First-principles data

the aqueous oxidation of the Ge-H bond of GeH(GeH3)(OH)-H (a cluster model of germanium) by H2O2, 3 further explicit waters, etchant at 1 mol/L, multistep oxidation | r2SCAN-D4/SMD//B3LYP-D4 (remark: this method missed its lab check; ωB97M-V's barriers for Ge and SiGe are far above those from measured etch rates) | Gibbs energy of activation at 25 °C taken as the largest increase from the reactants or any preceding minimum 115.2 kJ/mol | log10(k_Eyring/s⁻¹) per bond at 25 °C with 1 mol/L etchant -7.4
Si dangling bond with N_3 back-bonding and an added O, near the Si3N4/GaN interface on the polar faces, 1.0 Å deep in a-Si3N4 on N-face GaN (000-1), interface 2 | HISS (remark: one site in one model; a metastable level in HSE06; a lower structure may be missing; the passivant also bonds to other atoms; its rebonding leaves an atom further out short of a bond; the same calculation in HSE06 missed its lab check) | defect transition level (+1/0) above EV of GaN 3.42 eV
gaseous Sn3(Me)6S3, from the crystal with space group P21/c, Z = 8 per primitive cell | rev-vdW-DF2 | lowest harmonic frequency 43 cm⁻¹
cobalt substituted for silicon at the coherent interface between C54-phase TiSi2(001) and oxygen-terminated alpha-quartz SiO2(0001), area per solute 0.59 nm², commensurate at 1:1 surface cells, twist angle of 0.1°, in-plane strains of -2.9% and -3.4% in SiO2, lattice axes labelled a < b < c | DFT-PBEsol (remark: not checked against measurements; an idealized interface, with no sites tried inside the SiO2) | energy of the solute at its most stable segregation site minus that on a substitutional site in bulk TiSi2 -1.83 eV
β-Si3N4(0001) with NH2 and NH coverages of 6.0 and 6.0 nm⁻², band of the rock of NH2 bonded to Si (mixed with the Si-N stretch of NH2 bonded to Si; the higher in wavenumber of 2 such; 4 modes per cell) at the reacting site after the step N-MoF5* + NH3 → N-MoF4(NH2)* + HF (earlier: MoF6 binds at N-H and loses F as HF; one surface proton had also moved), computational cell 1.5 nm² in area | r2SCAN+rVV10 (remark: such values missed their lab check in r2SCAN+rVV10; the product may have lower forms; less sure, as it couples to atoms that were held) | lowest harmonic frequency in the band 865 cm⁻¹ | maximum harmonic wavenumber among the band's modes 925 cm⁻¹ | harmonic frequency (E ⊥ surface) 901 cm⁻¹ | harmonic frequency for in-plane polarization 891 cm⁻¹
α-cristobalite SiO2(101) with 4.9 single silanols per nm², band of the skeletal bend at C bonded to O and Ru (mixed with the skeletal bend at Ru bonded to seven C and O; antisymmetric Ru-C stretch of C bonded to O and Ru; the 2nd highest in wavenumber of 3 such; one mode per cell) at the reacting site after the step O-H* + RuCpEt(CO)2 → O-Ru(C5H5)(CO)2* + C2H6, 1.6 nm² cell | DFT-PBEsol (remark: not checked against measurements; the product may have lower forms) | IR intensity per cell with the field normal to the surface 0.2 km/mol
the aqueous cleavage of the Si-Cl bond of Si(SiH3)3-Cl (a cluster model of silicon after a halogen's etch) by HF2⁻, 6 further explicit waters, etchant at 1 mol/L, associative path | PBE0-D3(BJ)/SMD//B3LYP-D4 (remark: this method missed its lab check; no saddle was found, so a constrained structure stands in for it) | Gibbs free energy of the first transition state (Si-F bond formation and H transfer) relative to the separated reactants at 25 °C 44.0 kJ/mol | Gibbs free energy of TS2 (Si–Cl bond cleavage) relative to the separated reactants at 25 °C 4.3 kJ/mol
aqueous cleavage of the Si-H bond of SiH(NH2)2-H (a cluster model of hydrogen-rich nitride or polysilazane) by F⁻, with 3 extra explicit water molecules and 1 M etchant, via an associative route other than the lowest route identified | ωB97M-V/SMD//B3LYP-D4 (remark: this method missed its lab check) | Gibbs energy of activation at 25 °C taken as the largest increase from the reactants or any preceding minimum 98.7 kJ/mol